## a-Ga-Zn-O (cation ratio Ga:Zn = 1:1), 10 non-hydroxyl O atoms (those within 4 Å of the defect) at interstitial H (charge -1; as a hydroxyl; nearest metals Zn at 2.2 Å, Ga at 2.5 Å, Zn at 2.5 Å, Zn at 2.7 Å and Ga at 3.0 Å)
r²SCAN results
remark: not checked against measurements; a learned potential made the glass; metals trap two of the electrons; without the cell's charged background, about 0.2 eV higher per unit of positive charge
mean initial-state O 1s binding-energy shift (relative to the same atoms without the defect): -0.20 eV